First-principles data

GaAs, Cu atom occupying a Ga lattice site complexed with a vacancy on the As sublattice (Cu_{Ga}–V_{As}), most stable configuration of each charge state by HSE -> P_min (q = -1, E_F at VBM), lowest principal value of the elastic dipole tensor P_ij (P > 0 for expansion) -12.4 eV, intermediate principal value of the force dipole tensor (elastic dipole, positive for dilation of the crystal) in the -1 charge state, E_F at the valence band top -5.1 eV, maximum principal elastic dipole, charge -1, E_F − E_VBM = 0 (positive for expansion) -1.6 eV
restructured a-HfO2 with F after adsorption of 5.0 HF molecules per nm², simulation cell with a 1.20 nm² cross-section parallel to the surface by r²SCAN+rVV10 (remark: a rebuilt layer, which a real surface needn't reach; from a provisional projection; one patch of a glass that a learned potential made) -> ⟨ICOHP⟩ of F–Hf bonds for an added F atom bound to 2 Hf with at least one of them over 0.6 Å higher than itself -3.38 eV, ICOBI_avg(F–Hf) for introduced F bound to 2 Hf (the highest of them more than 0.6 Å above that F) 0.34
Si3N4 (amorphous, surface NH2: 4.3 nm⁻², surface NH: 4.3 nm⁻²), etch step (*N)3Si(NH2) + H2O(g) → (*N)3Si(OH) + NH3(g) (H2O replacing NH2), Si center with Si-N distances of 1.73, 1.73, 1.79 and 1.79 Å before reaction, 1.73 Å bond cleaved, 1.16 nm² simulation cell by HSE06-D3(BJ)//r²SCAN+rVV10 (remark: r2SCAN+rVV10 missed its lab check on barriers; its edge-sharing tetrahedra may be unusually reactive; one patch of a glass that a learned potential made; one site of one small amorphous model; the surface is metastable, as it has a lower form) -> intrinsic activation barrier (referenced to the adsorbed reactants) 1.46 eV, transition-state energy relative to the separated reactants 0.69 eV, reverse barrier height measured from the adsorbed product state 1.53 eV
antipolar o-HfO2 (Pbca) with 6.25% Al cation substitution compensated by 1.56% vacancies on the O sublattice, 0% biaxial strain relative to the polar phase's (111) plane, lowest-energy orientation for this phase, one Hf30Al2O63 SQS cell by r²SCAN+rVV10 (remark: not checked against measurements) -> energy referenced to the polar Pca21 film -4.0 meV per formula unit